Simulation summary

* ordered Zr0.75Ti0.25O2 (space group #215): evGW@r²SCAN calculated VBM–CBM gap 6.17 eV
* Rb2TiBrCl5 (space group #107), +0.75% uniaxial strain parallel to [110]: hybrid DFT (HSE06) calculated VBM–CBM gap 3.16 eV
* NaLaZr2O6 (space group #146): DFT (r2SCAN) calculated VBM–CBM gap 4.44 eV
* Rb3AlF6 (space group #139): GW (G0W0@HSE06) calculated VBM–CBM gap 9.81 eV
* C6H9FO4 (space group #19), P = 6 GPa: revM06 calculated VBM–CBM gap 7.94 eV
* Au9Zn2 (space group C2/m): hybrid DFT (HSE06) calculated VBM–CBM gap 0.00 eV
* SnHgZn2Te2Se2 (space group P1): DFT (r2SCAN) calculated VBM–CBM gap 0.83 eV
* Pt2PdFe9 (space group #123): DFT (r2SCAN) calculated VBM–CBM gap 0.00 eV